gaseous Zn(C8H14NO)2 (C8H14NO has SMILES CCCN=C(C)C=C(C)[O-]), from the crystalline phase in C2 with Z_prim = 2; rev-vdW-DF2; smallest harmonic vibrational wavenumber ν̃_min 18 cm⁻¹